Relaxed structures from a DFT study of interstitial O near the interface of Al2O3 on Ge(001)

They can include metastable forms and reference structures, such as a clean host or a free molecule. Learned potentials proposed many of the starting structures, and made any amorphous part.

A periodic cell (Al52Ge96H4O91, charge -2), relaxed in r2SCAN:
243
Lattice="11.3521 0 0 0 11.3521 0 0.9681 0.4424 29.8057" pbc="T T T"
O 8.544 8.592 0.092
Ge 5.114 10.413 0.527
Ge 2.25 1.552 0.609
Ge 7.552 1.312 0.784
Ge 10.766 4.739 0.759
Ge 1.334 6.338 0.786
Ge 7.508 7.247 0.833
Ge 9.943 9.508 0.891
Ge 5.94 2.956 1.593
Ge 3.412 5.407 1.805
Ge 0.558 2.942 1.94
Ge 5.918 8.62 2.042
Ge 3.336 11.296 2.04
Ge 8.95 5.681 2.095
Ge 0.346 8.255 2.058
Ge 8.905 11.278 2.204
Ge 4.654 1.571 3.326
Ge 7.337 4.257 3.265
Ge 4.431 7.109 3.335
Ge 10.421 1.467 3.35
Ge 1.76 9.887 3.355
Ge 1.887 4.354 3.467
Ge 7.397 9.923 3.545
Ge 10.217 7.128 3.618
Ge 8.852 2.884 4.711
Ge 5.985 5.756 4.726
Ge 5.996 0.116 4.817
Ge 3.148 8.544 4.848
Ge 0.412 11.393 4.809
Ge 3.22 2.883 4.853
Ge 0.34 5.666 4.884
Ge 8.811 8.569 4.979
Ge 7.466 1.485 6.227
Ge 4.625 4.337 6.234
Ge 10.231 4.279 6.241
Ge 4.564 10.024 6.222
Ge 1.802 1.464 6.268
Ge 1.734 7.134 6.284
Ge 7.374 7.106 6.283
Ge 10.296 10.019 6.27
Ge 5.977 8.601 7.649
Ge 0.319 2.885 7.651
Ge 6.04 2.919 7.652
Ge 3.185 5.729 7.671
Ge 8.838 5.715 7.673
Ge 0.326 8.573 7.691
Ge 3.195 11.412 7.697
Ge 8.871 11.436 7.681
Ge 4.607 1.505 9.101
Ge 10.267 1.51 9.112
Ge 1.734 4.326 9.089
Ge 7.438 4.324 9.1
Ge 4.563 7.195 9.077
Ge 10.234 7.16 9.113
Ge 1.741 10.013 9.082
Ge 7.411 10.014 9.086
Ge 3.127 2.888 10.516
Ge 8.839 2.919 10.534
Ge 6.013 5.785 10.456
Ge 11.682 5.762 10.536
Ge 3.13 8.598 10.493
Ge 8.812 8.598 10.528
Ge 0.351 11.448 10.496
Ge 6.041 11.468 10.54
Ge 4.581 4.367 11.821
Ge 4.531 10.046 11.872
Ge 10.248 10.08 11.882
Ge 1.71 1.485 12.006
Ge 7.459 1.531 12.017
Ge 10.275 4.312 11.953
Ge 1.718 7.239 11.969
Ge 7.368 7.178 11.953
Ge 5.954 3.021 13.313
Ge 3.197 5.757 13.255
Ge 8.846 5.753 13.327
Ge 5.89 8.643 13.303
Ge 11.641 8.741 13.354
Ge 3.162 11.405 13.4
Ge 8.975 11.49 13.417
Ge 11.577 2.838 13.463
Ge 1.817 4.302 14.643
Ge 7.363 10.086 14.603
Ge 4.656 1.486 14.741
Ge 10.197 7.294 14.692
Ge 7.456 4.322 14.788
Ge 4.48 7.199 14.758
Ge 1.643 10.152 14.924
Ge 10.128 1.62 15.153
Ge 11.774 5.872 15.832
Ge 6.466 0.498 15.987
Ge 6.259 6.061 16.004
Ge 8.56 8.581 16.036
Ge 3.113 2.797 16.124
Ge 2.781 8.364 16.153
Ge 7.941 2.485 16.391
Ge 0.564 0.454 16.576
O 7.456 7.254 16.693
O 1.491 7.065 16.83
H 11.059 5.176 17.006
O 1.759 1.934 17.117
O 6.386 3.184 17.393
O 9.088 9.524 17.384
H 5.965 11.498 17.373
O 3.572 9.137 17.474
O 3.582 3.567 17.664
O 5.756 5.878 17.736
O 8.704 2.348 18.087
O 11.689 11.036 18.105
O 6.461 9.19 18.199
Al 5.239 4.249 18.416
Al 6.581 7.383 18.548
Al 1.822 3.175 18.59
Al 0.981 6.779 18.587
Al 4.768 9.213 18.698
O 1.684 5.114 18.809
Al 7.049 2.462 18.997
O 11.388 3.09 19.019
Al 8.326 9.416 18.992
O 5.762 1.34 19.22
O 1.242 8.353 19.187
O 10.736 6.23 19.332
O 8.125 7.616 19.384
Al 11.682 9.813 19.395
Al 9.844 2.247 19.584
O 5.046 7.721 19.59
O 6.602 4 19.753
O 10.043 9.206 19.835
O 4.351 4.78 19.853
O 4.435 10.458 19.91
Al 11.171 4.609 20.064
O 7.684 10.704 20.052
O 2.469 3.042 20.246
Al 6.002 11.35 20.212
Al 2.694 4.963 20.338
Al 9.776 7.475 20.311
O 8.087 1.938 20.382
O 10.215 0.745 20.626
O 9.747 3.773 20.733
O 1.334 10.749 20.703
O 2.947 6.623 21.063
Al 3.08 10.55 21.082
Al 5.609 4.443 21.167
O 1.048 5.016 21.285
Al 4.517 7.548 21.294
Al 8.457 0.369 21.416
Al 11.591 0.475 21.687
Al 8.377 3.154 21.658
O 5.64 6.156 21.683
O 11.167 7.446 21.707
O 8.772 6.997 21.783
Al 2.698 2.432 21.899
Al 1.392 6.672 21.914
O 3.447 0.709 22.03
O 3.483 9.063 21.975
O 6.268 11.619 21.974
O 4.549 3.306 22.1
O 6.253 8.56 22.069
Al 7.065 7.012 22.242
O 0.948 1.932 22.343
O 7.203 4.209 22.386
O 8.68 1.722 22.667
O 8.467 10.385 22.711
Al 10.022 7.154 23.029
Al 4.922 0.686 23.071
Al 6.747 9.874 23.141
O 11.254 10.941 23.191
O 2.548 3.286 23.529
O 1.762 6.732 23.564
Al 3.821 9.164 23.729
O 5.107 10.441 23.83
Al 4.267 3.479 23.852
O 7.367 6.46 23.89
Al 9.735 10.317 24.015
Al 0.862 2.707 24.084
O 10.413 5.825 24.146
Al 7.088 4.606 24.153
O 4.466 7.661 24.178
O 9.933 8.501 24.154
O 4.831 1.867 24.393
Al 8.758 1.906 24.398
O 10.25 2.908 24.421
O 5.26 4.793 24.561
O 2.58 10.092 24.643
Al 1.023 10.973 24.62
Al 12.145 5.974 24.691
O 7.292 2.859 24.785
O 7.113 9.121 24.835
O 8.977 11.615 25.042
O 1.306 1.287 25.107
O 12.14 4.281 25.18
Al 9.984 4.45 25.343
Al 4.802 6.431 25.303
Al 7.609 7.446 25.325
O 8.24 4.846 25.6
O 11.146 10.103 25.575
Al 10.618 8.296 25.903
O 11.933 7.08 26.046
Al 5.224 1.451 26.134
O 6.581 11.692 26.221
O 6.262 6.845 26.335
Al 6.445 9.937 26.315
O 3.458 6.048 26.362
O 8.977 7.637 26.394
Al 3.237 10.201 26.389
O 3.728 0.626 26.536
Al 7.415 3.543 26.618
O 2.718 3.179 26.716
Al 8.373 11.698 26.801
Al 2.121 1.493 26.911
O 2.695 8.591 26.949
O 4.869 9.554 26.897
O 8.492 2.184 26.98
Al 12.162 3.876 26.971
O 10.371 4.071 27.039
O 5.781 2.829 27.138
Al 1.993 6.985 27.205
O 1.652 10.985 27.201
Al 3.246 4.657 27.443
O 7.921 9.938 27.364
O 11.895 2.215 27.515
Al 11.233 10.551 27.459
O 10.664 8.886 27.623
O 9.977 11.743 27.609
Al 10.118 2.271 27.821
O 1.585 5.245 27.758
Al 8.953 8.606 27.988
O 6.952 4.757 28.075
Al 6.506 6.537 28.115
Al 3.951 8.505 28.356
O 4.325 4.687 28.765
O 5.287 7.498 28.831
Ge 5.685 3.606 28.916
O 2.551 7.313 28.918
O 8.011 7.317 28.883
O 2.435 1.26 29.004
H 5.637 10.373 28.978
Al 2.134 10.903 28.98
H 11.049 4.854 29.254
O 11.78 10.615 29.294
O 3.386 9.847 29.363
O 9.644 2.52 29.496
O 4.849 2.209 29.7
O 7.435 0.563 29.765

A periodic cell (Al52Ge96H4O91, charge -2), relaxed in r2SCAN:
243
Lattice="11.3521 0 0 0 11.3521 0 0.9681 0.4424 29.8057" pbc="T T T"
O 8.506 8.751 0.114
Ge 4.417 4.279 0.464
Ge 7.572 1.4 0.68
Ge 10.642 4.713 0.847
Ge 1.065 6.471 0.83
Ge 7.383 7.492 0.888
Ge 9.864 9.709 0.91
Ge 0.447 2.726 1.789
Ge 3.507 0.101 1.881
Ge 5.978 2.887 1.871
Ge 3.068 5.688 2.014
Ge 5.647 8.819 2.007
Ge 8.842 5.823 2.063
Ge 0.225 8.415 2.074
Ge 8.783 0.05 2.278
Ge 1.775 10.026 3.226
Ge 10.313 1.579 3.418
Ge 1.698 4.164 3.408
Ge 7.363 4.35 3.366
Ge 4.545 7.134 3.396
Ge 4.671 1.527 3.476
Ge 7.313 9.892 3.529
Ge 10.183 7.162 3.63
Ge 0.369 0.094 4.77
Ge 8.792 2.909 4.817
Ge 0.345 5.676 4.849
Ge 5.944 5.731 4.836
Ge 3.111 8.579 4.775
Ge 3.168 2.89 4.872
Ge 6.017 11.419 4.912
Ge 8.795 8.61 4.982
Ge 4.522 10.004 6.237
Ge 1.756 1.465 6.28
Ge 7.409 1.518 6.307
Ge 4.566 4.323 6.29
Ge 10.222 4.323 6.253
Ge 7.362 7.146 6.304
Ge 1.697 7.177 6.253
Ge 10.283 10.052 6.264
Ge 0.294 2.909 7.661
Ge 5.973 2.919 7.72
Ge 8.823 5.743 7.689
Ge 3.14 5.771 7.67
Ge 0.292 8.596 7.689
Ge 5.947 8.608 7.675
Ge 3.154 11.407 7.703
Ge 8.858 11.462 7.696
Ge 4.561 1.491 9.134
Ge 10.253 1.526 9.127
Ge 1.708 4.349 9.093
Ge 7.417 4.336 9.108
Ge 4.542 7.197 9.094
Ge 10.215 7.18 9.126
Ge 1.712 10.011 9.095
Ge 7.394 10.031 9.092
Ge 3.093 2.898 10.525
Ge 8.82 2.93 10.542
Ge 6 5.792 10.468
Ge 11.659 5.774 10.546
Ge 3.113 8.603 10.503
Ge 8.791 8.612 10.537
Ge 11.686 11.458 10.507
Ge 6.021 11.468 10.556
Ge 4.566 4.366 11.822
Ge 4.517 10.043 11.884
Ge 10.232 10.086 11.889
Ge 1.689 1.493 12.02
Ge 7.446 1.535 12.021
Ge 10.258 4.318 11.961
Ge 1.704 7.241 11.976
Ge 7.353 7.185 11.963
Ge 5.942 3.022 13.312
Ge 3.184 5.756 13.259
Ge 8.835 5.759 13.331
Ge 5.877 8.644 13.315
Ge 11.63 8.744 13.357
Ge 3.151 11.41 13.401
Ge 8.96 11.492 13.424
Ge 11.559 2.843 13.471
Ge 1.808 4.3 14.647
Ge 7.354 10.081 14.611
Ge 4.655 1.481 14.736
Ge 10.194 7.292 14.695
Ge 7.451 4.316 14.783
Ge 4.474 7.192 14.763
Ge 1.641 10.147 14.923
Ge 10.126 1.613 15.159
Ge 11.772 5.873 15.84
Ge 6.459 0.492 15.99
Ge 6.261 6.055 15.998
Ge 8.562 8.576 16.035
Ge 3.115 2.79 16.113
Ge 2.784 8.364 16.157
Ge 7.942 2.474 16.375
Ge 0.573 0.442 16.574
O 7.46 7.246 16.688
O 1.493 7.065 16.837
H 11.054 5.179 17.011
O 1.776 1.913 17.107
O 6.377 3.154 17.384
O 9.098 9.511 17.384
H 5.955 11.512 17.382
O 3.585 9.14 17.472
O 3.583 3.56 17.656
O 5.768 5.863 17.73
O 8.709 2.34 18.066
O 11.711 11.011 18.098
O 6.474 9.174 18.201
Al 5.247 4.236 18.408
Al 6.591 7.366 18.547
Al 1.849 3.162 18.581
Al 0.994 6.777 18.595
Al 4.782 9.204 18.697
O 1.689 5.107 18.821
Al 7.051 2.435 18.985
O 11.416 3.077 18.986
Al 8.338 9.393 18.991
O 5.773 1.307 19.234
O 1.267 8.345 19.203
O 10.75 6.226 19.329
O 8.135 7.596 19.387
Al 11.697 9.801 19.401
Al 9.869 2.237 19.542
O 5.051 7.704 19.58
O 6.607 3.977 19.733
O 4.365 4.791 19.839
O 10.057 9.187 19.837
O 4.452 10.427 19.931
Al 11.204 4.599 20.037
O 7.699 10.681 20.053
O 2.495 3.031 20.236
Al 6.017 11.327 20.239
Al 2.71 4.947 20.347
Al 9.784 7.457 20.324
O 8.107 1.912 20.355
O 10.263 0.716 20.556
O 9.77 3.761 20.681
O 1.356 10.726 20.707
Al 5.629 4.448 21.15
O 2.957 6.599 21.09
Al 3.097 10.513 21.103
O 1.057 4.996 21.29
Al 4.526 7.531 21.281
Al 8.543 0.335 21.365
Al 8.411 3.144 21.616
Al 11.614 0.472 21.669
O 5.659 6.157 21.688
O 11.164 7.412 21.715
O 8.774 7 21.802
Al 2.73 2.416 21.889
Al 1.394 6.648 21.93
O 3.455 0.684 22.03
O 3.504 9.022 22.002
O 6.263 11.566 22.008
O 4.582 3.311 22.079
O 6.246 8.554 22.088
O 0.965 1.932 22.32
O 7.268 4.252 22.324
Al 7.073 7.02 22.271
O 8.825 1.698 22.578
O 8.497 10.369 22.687
Al 4.909 0.646 23.101
Al 10.026 7.141 23.052
Al 6.753 9.899 23.117
O 11.251 10.924 23.164
O 2.581 3.284 23.5
O 1.716 6.752 23.589
Al 4.306 3.478 23.841
Al 3.831 9.106 23.765
O 7.4 6.492 23.937
O 5.099 10.404 23.862
Al 9.744 10.288 24.012
Al 0.897 2.73 24.061
Al 7.109 4.635 24.085
O 10.381 5.821 24.209
O 9.966 8.481 24.178
Al 8.86 1.874 24.294
O 4.445 7.626 24.327
O 4.832 1.857 24.361
O 10.288 2.936 24.423
O 5.303 4.836 24.476
O 7.383 2.817 24.554
O 2.553 10.035 24.633
Al 1.021 10.948 24.583
Al 12.123 5.973 24.726
O 7.131 9.16 24.828
O 1.301 1.268 25.045
O 8.984 11.615 25.013
O 0.866 4.285 25.168
Al 9.927 4.449 25.381
Al 4.898 6.39 25.41
Al 7.638 7.506 25.375
O 8.153 4.775 25.648
O 11.148 10.105 25.57
Al 10.679 8.289 25.954
O 11.991 7.032 26.133
O 6.551 0.442 26.232
Al 5.132 1.536 26.173
Al 7.293 3.312 26.312
Al 6.408 10.026 26.262
O 3.669 0.602 26.423
O 9.024 7.666 26.429
Al 3.217 10.184 26.367
O 6.331 6.909 26.452
O 2.757 3.132 26.629
O 5.619 3.148 26.709
O 3.744 5.948 26.665
Al 2.096 1.479 26.795
Al 8.364 11.736 26.778
O 8.482 2.217 26.936
O 4.858 9.618 26.892
Al 0.887 3.894 26.951
O 10.429 4.131 27.038
O 2.721 8.551 26.97
O 1.627 10.988 27.195
Al 2.11 6.886 27.282
O 7.912 9.992 27.301
O 11.887 2.222 27.418
Al 11.217 10.607 27.45
Al 3.458 4.415 27.541
O 9.966 0.449 27.576
O 10.684 8.942 27.662
Al 10.124 2.339 27.771
O 1.769 5.145 27.821
Al 8.959 8.703 27.99
Al 6.396 6.856 28.272
Al 3.843 8.653 28.436
O 5.198 1.431 28.782
O 2.475 1.43 28.854
O 6.348 5.237 28.915
O 7.959 7.524 28.918
O 2.491 7.387 28.994
O 5.192 7.781 29.019
H 5.927 10.103 29.006
Al 2.073 11.09 28.969
O 4.008 3.871 29.23
H 11.065 5.063 29.237
O 11.735 10.792 29.314
O 3.339 10.055 29.367
O 9.688 2.641 29.459
O 7.651 0.595 29.559
Ge 5.944 11.431 29.706
Ge 3.831 2.077 29.772

A periodic cell (Al52Ge96H4O91, charge -1, net moment 1 μB), relaxed in r2SCAN:
243
Lattice="11.3521 0 0 0 11.3521 0 0.9681 0.4424 29.8057" pbc="T T T"
O 6.476 0.15 0.021
O 8.563 8.575 0.094
Ge 5.168 10.393 0.587
Ge 2.377 1.603 0.661
Ge 7.489 1.411 0.821
Ge 10.806 4.701 0.806
Ge 1.323 6.352 0.768
Ge 7.549 7.214 0.847
Ge 9.934 9.555 0.886
Ge 5.957 3.072 1.905
Ge 3.412 5.446 1.85
Ge 0.628 2.928 1.986
Ge 8.997 5.653 2.141
Ge 0.378 8.299 2.058
Ge 5.996 8.608 2.085
Ge 3.451 11.339 2.095
Ge 8.895 11.336 2.224
Ge 1.844 9.894 3.349
Ge 10.485 1.446 3.387
Ge 7.481 4.233 3.45
Ge 4.543 7.079 3.373
Ge 4.758 1.537 3.48
Ge 1.958 4.316 3.515
Ge 10.295 7.118 3.624
Ge 7.468 9.915 3.588
Ge 8.989 2.858 4.829
Ge 6.079 5.744 4.816
Ge 0.486 11.363 4.834
Ge 3.282 2.856 4.931
Ge 0.415 5.656 4.913
Ge 3.214 8.517 4.856
Ge 6.078 11.414 4.922
Ge 8.893 8.547 5.005
Ge 1.846 1.444 6.316
Ge 7.545 1.464 6.291
Ge 4.686 4.326 6.288
Ge 10.339 4.272 6.313
Ge 1.798 7.127 6.308
Ge 7.448 7.115 6.339
Ge 4.624 9.977 6.274
Ge 10.361 10.005 6.298
Ge 0.396 2.869 7.718
Ge 6.098 2.9 7.694
Ge 3.239 5.721 7.708
Ge 8.904 5.701 7.71
Ge 0.382 8.558 7.717
Ge 6.037 8.581 7.708
Ge 3.247 11.383 7.726
Ge 8.94 11.412 7.728
Ge 4.66 1.48 9.126
Ge 1.802 4.313 9.133
Ge 7.495 4.308 9.129
Ge 10.293 7.146 9.142
Ge 4.618 7.175 9.117
Ge 1.792 9.993 9.11
Ge 7.468 10.001 9.124
Ge 10.324 1.493 9.152
Ge 3.186 2.865 10.543
Ge 6.064 5.76 10.483
Ge 3.177 8.579 10.518
Ge 0.404 11.427 10.522
Ge 8.884 2.899 10.561
Ge 0.38 5.744 10.562
Ge 8.861 8.577 10.553
Ge 6.09 11.452 10.568
Ge 4.63 4.345 11.844
Ge 4.571 10.032 11.888
Ge 10.291 10.062 11.895
Ge 1.757 1.468 12.024
Ge 7.499 1.516 12.04
Ge 10.317 4.296 11.968
Ge 1.759 7.223 11.988
Ge 7.409 7.161 11.972
Ge 5.988 2.998 13.335
Ge 3.234 5.737 13.263
Ge 8.884 5.735 13.336
Ge 5.925 8.627 13.312
Ge 11.673 8.722 13.363
Ge 3.199 11.386 13.415
Ge 9.015 11.47 13.423
Ge 11.613 2.819 13.466
Ge 1.845 4.285 14.64
Ge 7.398 10.072 14.602
Ge 10.225 7.278 14.697
Ge 4.681 1.465 14.76
Ge 7.481 4.319 14.79
Ge 4.502 7.191 14.76
Ge 1.662 10.141 14.923
Ge 10.152 1.612 15.144
Ge 11.796 5.849 15.826
Ge 6.503 0.483 15.984
Ge 6.276 6.052 15.998
Ge 8.582 8.56 16.033
Ge 3.124 2.778 16.12
Ge 2.785 8.348 16.142
Ge 7.959 2.482 16.364
Ge 0.569 0.443 16.562
O 7.473 7.239 16.69
O 1.5 7.054 16.823
H 11.074 5.152 16.994
O 1.758 1.923 17.105
O 6.366 3.194 17.37
O 9.095 9.508 17.383
H 6.031 11.484 17.38
O 3.553 9.132 17.469
O 3.566 3.568 17.655
O 5.752 5.877 17.725
O 8.69 2.356 18.061
O 11.671 11.033 18.091
O 6.447 9.177 18.176
Al 5.218 4.25 18.392
Al 6.57 7.374 18.534
Al 1.8 3.173 18.565
Al 0.962 6.779 18.572
Al 4.757 9.203 18.678
O 1.656 5.11 18.794
Al 7.02 2.463 18.956
O 11.367 3.085 18.997
Al 8.31 9.407 18.977
O 5.73 1.342 19.18
O 1.218 8.351 19.176
O 10.715 6.233 19.321
O 8.106 7.61 19.381
Al 11.652 9.807 19.374
Al 9.82 2.245 19.553
O 5.033 7.716 19.578
O 6.581 3.992 19.748
O 4.328 4.796 19.824
O 10.019 9.205 19.837
O 4.412 10.452 19.882
Al 11.146 4.605 20.038
O 7.656 10.697 20.02
O 2.444 3.044 20.22
Al 5.976 11.349 20.163
O 8.057 1.929 20.337
Al 2.67 4.961 20.315
Al 9.751 7.471 20.301
O 10.181 0.741 20.596
O 9.712 3.774 20.7
O 1.301 10.746 20.683
O 2.915 6.622 21.046
Al 3.048 10.547 21.04
Al 5.569 4.455 21.139
O 1.02 5.006 21.269
Al 4.481 7.547 21.269
Al 8.417 0.369 21.372
Al 8.322 3.164 21.598
Al 11.556 0.472 21.652
O 5.605 6.16 21.681
O 11.139 7.443 21.706
O 8.738 7.005 21.78
Al 2.652 2.438 21.869
Al 1.361 6.659 21.899
O 6.242 11.63 21.922
O 3.406 0.716 21.985
O 3.454 9.069 21.953
O 4.491 3.334 22.066
O 6.222 8.566 22.062
Al 7.03 7.02 22.233
O 0.907 1.931 22.317
O 7.163 4.203 22.377
O 8.635 1.727 22.612
O 8.422 10.4 22.697
Al 4.893 0.694 22.991
Al 9.985 7.173 23.019
Al 6.712 9.877 23.129
O 11.211 10.947 23.166
O 2.497 3.289 23.511
O 1.741 6.702 23.549
Al 3.794 9.189 23.701
Al 4.216 3.502 23.81
O 5.078 10.47 23.8
O 7.322 6.462 23.888
Al 0.807 2.72 24.041
Al 9.693 10.331 23.984
Al 7.045 4.613 24.131
O 10.355 5.844 24.141
O 9.889 8.524 24.145
O 4.451 7.701 24.179
O 4.812 1.882 24.304
Al 8.735 1.893 24.326
O 10.203 2.909 24.376
O 5.216 4.797 24.549
O 2.546 10.11 24.624
Al 0.983 10.98 24.581
Al 12.094 5.99 24.678
O 7.288 2.843 24.773
O 7.068 9.121 24.838
O 8.95 11.629 25.03
O 1.242 1.301 25.082
O 12.05 4.289 25.162
Al 9.943 4.447 25.306
Al 4.765 6.449 25.279
Al 7.569 7.447 25.326
O 8.187 4.845 25.603
O 11.134 10.124 25.572
Al 10.572 8.336 25.887
Al 5.188 1.414 25.998
O 11.883 7.132 26.003
O 6.548 11.688 26.191
O 3.367 6.111 26.285
O 6.229 6.818 26.348
Al 6.409 9.935 26.317
O 8.938 7.656 26.394
Al 3.197 10.227 26.37
O 3.688 0.657 26.462
O 2.64 3.207 26.633
Al 7.408 3.497 26.554
Al 2.067 1.52 26.817
Al 8.345 11.695 26.792
O 4.824 9.573 26.894
O 5.685 2.852 26.961
Al 12.062 3.874 26.953
O 10.28 4.018 27.011
O 2.628 8.645 26.962
O 8.4 2.157 27.072
Al 1.916 7.047 27.175
O 1.644 11.049 27.215
Al 3.087 4.72 27.308
O 7.883 9.948 27.374
Al 11.23 10.572 27.457
O 11.877 2.224 27.558
O 10.635 8.913 27.615
O 9.956 11.752 27.593
O 1.459 5.295 27.672
Al 10.071 2.257 27.849
Al 8.929 8.615 27.994
Al 6.475 6.553 28.136
O 6.826 4.697 28.153
Al 3.909 8.53 28.351
Ge 5.444 3.621 28.587
O 4.132 4.711 28.651
O 5.245 7.508 28.824
O 2.532 7.298 28.892
O 7.997 7.302 28.89
O 2.583 1.312 29.049
H 5.667 10.347 29.046
Al 2.151 10.977 28.991
H 11.109 4.781 29.301
O 11.786 10.664 29.294
O 3.36 9.866 29.369
O 9.619 2.543 29.527
O 5.04 2.437 29.794
